DFT results

Formula	Case	Functional	Remark	a_iso(⁷³Ge) [MHz]	Uniaxial part (A∥ − A_iso)/2 of the Ge-73 hyperfine tensor [MHz]
Ge (germanium)	substitutional C impurity paired with a substitutional S impurity, at the measured lattice, charge +1, spin 1/2, about C3v symmetry, nucleus: Ge with 4 Ge at 2.45 Å, 7.49 Å from the atom with the most spin, mean of 3 alike	PBEsol on HSE06 geometries	the isotropic part lacks core polarization	-1.28	-0.47
zinc-blende SiGe	Cd-for-Si substitution, an ordered alloy, charge 0, spin 1, about C3v symmetry, nucleus: Ge with 3 Si at 2.36 to 2.38 Å and 1 Cd at 2.60 Å, with the most spin, mean of 3 alike	r2SCAN on HSE06 geometries	the ground state is unsure; probably depends on the cell's size; the isotropic part lacks core polarization	-9.99	-5.64